First-principles data

Compound  Space group  Functional  Remark  Formation energy [eV/atom]
Pb2Zn3S4Se  R3m  DFT-r2SCAN  -  -0.70
trigonal MgLaPt₂Al₂ intermetallic  P-3m1  DFT-r2SCAN  -  -1.04
tetragonal YAlO₂S  P4mm  DFT-r2SCAN  -  -3.11
tetragonal W₂Pt₃ intermetallic  I4/mmm  DFT-PBEsol  -  -0.27
Be4CdTe5  P3m1  PET-MAD-S 1.6 (machine-learned potential)  -  -0.43
rhombohedral Sn₂Ge₃SSe₄  R3m  DFT-r2SCAN  -  -0.26
tetragonal Fe₂PtAl₃ intermetallic  P4/mmm  DFT-r2SCAN  -  -0.47
monoclinic Sc₃Pd₄Zn₂ intermetallic  C2/m  r2SCAN+rVV10  -  -0.78
B7P2AsSb4  R3m  DFT-r2SCAN  -  0.17
tetragonal rubidium lithium gold hydride (Rb₂LiAuH₆)  I4/mmm  RPA@r2SCAN  doubtful: it includes the strain energy of another functional's geometry  -0.16
MnRhNiAl  Pmmm  DFT-PBEsol  -  -0.47
CuInSn  Fmm2  DFT (LDA)  doubtful: it includes the strain energy of another functional's geometry  0.03